| Compound | Symmetry | Case | Functional | Result |
|---|---|---|---|---|
| Ti2Pd2GaSb | Pmn21 | - | HSE06 | volumetric mass density 7.535 g cm⁻³; mean nearest-neighbor separation 2.560 Å |
| SnTeS$_{4}$ | P2/m, No. 10 | [100], [010] shear strain component = +3% | evGW@r²SCAN | computed direct band gap 1.897 eV |